Simulation summary

Q: What does r2SCAN+U give for MgNiO4Zr (P4_122, No. 91)?
A: The energy relative to competing phases is 148 meV per atom.

Task: estimate the r2SCAN+rVV10 result for CrNb7S8Ta8 (P4mm, No. 99).
Answer: energy relative to competing phases 39 meV per atom and N(E_F) 0.48 per eV per atom